Simulation summary

GGA-PBE run on tetragonal Nb2Se5 (space group I4/mmm, no. 139), at 2 GPa finished: average volume per atom = 38.3 Å³ per atom
SCC-DFTB+LJ (tight binding) run on C, 2D sheet finished: frequency of the lowest Γ-point optical mode (negative values denote imaginary frequencies) = 785.3 cm^-1
MACE-MPA-0 (machine-learned potential) run on orthorhombic YSc6InN8 (space group Pmm2, no. 25), +1.5% biaxial strain in the (001) plane, other dimensions held finished: strain energy = 7.695 meV atom⁻¹, avg. in-plane stress (+ = tension) = 6.631 GPa
GGA-PBE run on hexagonal ScReC2 (space group P63/mmc, no. 194) finished: DOS within ~0.2 eV of EF = 0.053 states/eV per atom